First-principles data

crystal; symmetry; case; method; closest O-Rh contact [Å]
cubic rhodium (Rh); Fm-3m; interstitial O paired with Ti substituting for Rh, 108-site supercell, 1.87 Å apart, sharing no host neighbours, O beside 3 Rh; r²SCAN; 1.92